Cs2KRh(CN)6 (space group P21/c)
functional: r2SCAN
vibrational free energy (50 K): 89 meV/atom
vibrational free energy (100 K): 84 meV/atom
vibrational free energy (200 K): 66 meV/atom
vibrational free energy (298 K): 41 meV/atom
vibrational free energy (600 K): -73 meV/atom
vibrational free energy (1000 K): -276 meV/atom

TiHfO₄ (space group P2/c, #13)
functional: r2SCAN
vibrational free energy (50 K): 72 meV/atom
vibrational free energy (100 K): 71 meV/atom
vibrational free energy (200 K): 64 meV/atom
vibrational free energy (298 K): 49 meV/atom
vibrational free energy (600 K): -29 meV/atom
vibrational free energy (1000 K): -188 meV/atom

AlSiP₃ (space group Pnma, #62)
functional: r2SCAN
vibrational free energy (50 K): 57 meV/atom
vibrational free energy (100 K): 56 meV/atom
vibrational free energy (200 K): 48 meV/atom
vibrational free energy (298 K): 31 meV/atom
vibrational free energy (600 K): -58 meV/atom
vibrational free energy (1000 K): -234 meV/atom

Ta2VO6 (space group P42/mnm)
functional: r²SCAN+U
vibrational free energy (50 K): 68 meV/atom
vibrational free energy (100 K): 67 meV/atom
vibrational free energy (200 K): 58 meV/atom
vibrational free energy (298 K): 42 meV/atom
vibrational free energy (600 K): -42 meV/atom
vibrational free energy (1000 K): -209 meV/atom

Sr2Rh5B4 (space group Fmmm)
functional: r2SCAN
vibrational free energy (50 K): 51 meV/atom
vibrational free energy (100 K): 48 meV/atom
vibrational free energy (200 K): 35 meV/atom
vibrational free energy (298 K): 14 meV/atom
vibrational free energy (600 K): -92 meV/atom
vibrational free energy (1000 K): -289 meV/atom

YPS₄ (space group I4₁/acd, #142)
functional: r2SCAN
vibrational free energy (50 K): 47 meV/atom
vibrational free energy (100 K): 44 meV/atom
vibrational free energy (200 K): 29 meV/atom
vibrational free energy (298 K): 5 meV/atom
vibrational free energy (600 K): -108 meV/atom
vibrational free energy (1000 K): -315 meV/atom

Li₂CsCl₃ (space group Pbcn, #60)
functional: r²SCAN+rVV10
vibrational free energy (50 K): 34 meV/atom
vibrational free energy (100 K): 29 meV/atom
vibrational free energy (200 K): 7 meV/atom
vibrational free energy (298 K): -26 meV/atom
vibrational free energy (600 K): -166 meV/atom
vibrational free energy (1000 K): -411 meV/atom

BeP₂ (space group P2₁/c, #14)
functional: r2SCAN
vibrational free energy (50 K): 74 meV/atom
vibrational free energy (100 K): 73 meV/atom
vibrational free energy (200 K): 67 meV/atom
vibrational free energy (298 K): 54 meV/atom
vibrational free energy (600 K): -19 meV/atom
vibrational free energy (1000 K): -171 meV/atom

La2SiO4Se (space group Pbcm)
functional: r2SCAN
vibrational free energy (50 K): 65 meV/atom
vibrational free energy (100 K): 62 meV/atom
vibrational free energy (200 K): 50 meV/atom
vibrational free energy (298 K): 29 meV/atom
vibrational free energy (600 K): -70 meV/atom
vibrational free energy (1000 K): -256 meV/atom

YF₃ (space group Cmcm, #63)
functional: r2SCAN
vibrational free energy (50 K): 52 meV/atom
vibrational free energy (100 K): 50 meV/atom
vibrational free energy (200 K): 40 meV/atom
vibrational free energy (298 K): 22 meV/atom
vibrational free energy (600 K): -74 meV/atom
vibrational free energy (1000 K): -259 meV/atom

BiCuNiS3 (space group P212121)
functional: r2SCAN
vibrational free energy (50 K): 37 meV/atom
vibrational free energy (100 K): 33 meV/atom
vibrational free energy (200 K): 15 meV/atom
vibrational free energy (298 K): -13 meV/atom
vibrational free energy (600 K): -141 meV/atom
vibrational free energy (1000 K): -369 meV/atom

Nb4VS8 (space group P63/mmc)
functional: r2SCAN
vibrational free energy (50 K): 50 meV/atom
vibrational free energy (100 K): 48 meV/atom
vibrational free energy (200 K): 38 meV/atom
vibrational free energy (298 K): 20 meV/atom
vibrational free energy (600 K): -78 meV/atom
vibrational free energy (1000 K): -265 meV/atom

VPt8 (space group I4/mmm)
functional: r2SCAN
vibrational free energy (50 K): 23 meV/atom
vibrational free energy (100 K): 18 meV/atom
vibrational free energy (200 K): -5 meV/atom
vibrational free energy (298 K): -41 meV/atom
vibrational free energy (600 K): -192 meV/atom
vibrational free energy (1000 K): -453 meV/atom

Th₂N₂Se (space group P-3m1, #164)
functional: r2SCAN
vibrational free energy (50 K): 46 meV/atom
vibrational free energy (100 K): 43 meV/atom
vibrational free energy (200 K): 27 meV/atom
vibrational free energy (298 K): 3 meV/atom
vibrational free energy (600 K): -113 meV/atom
vibrational free energy (1000 K): -324 meV/atom

Rb₆H₅Cl (space group C2/m, #12)
functional: r²SCAN+rVV10
vibrational free energy (50 K): 50 meV/atom
vibrational free energy (100 K): 43 meV/atom
vibrational free energy (200 K): 21 meV/atom
vibrational free energy (298 K): -10 meV/atom
vibrational free energy (600 K): -143 meV/atom
vibrational free energy (1000 K): -376 meV/atom

K₂Co(CO₃)₂·4H₂O (space group P2₁/c, #14)
functional: r²SCAN+U+rVV10
vibrational free energy (50 K): 166 meV/atom
vibrational free energy (100 K): 164 meV/atom
vibrational free energy (200 K): 157 meV/atom
vibrational free energy (298 K): 144 meV/atom
vibrational free energy (600 K): 78 meV/atom
vibrational free energy (1000 K): -50 meV/atom